First-principles data

Crystal	System	Method	Remark	Result
In<sub>2</sub>O<sub>3</sub> (Ia-3) doped with arsenic to 9.5×10²⁰ cm⁻³ (3.12% of the indium sites)	periodic array of neutral dopants, site beside 6 O, at the undoped r2SCAN lattice, site symmetry 1, no spin-orbit coupling	LAK on r2SCAN geometries	not checked against measurements; another form is close in energy, and other methods may prefer it	shift on doping of the fourth-lowest level into which the valence band edge splits 0.068 eV; spectral weight of the fourth-lowest level into which the valence band edge splits 56 %
amorphous 2:1:2 indium-gallium-zinc oxide	O atom (bonded to 2 In and 1 Zn at 1.92 to 2.07 Å), defect-free, quenched sample 7	LAK on r2SCAN geometries	such values missed their lab check; a learned potential made the glass	¹⁷O QCC (C_Q) 5.07 MHz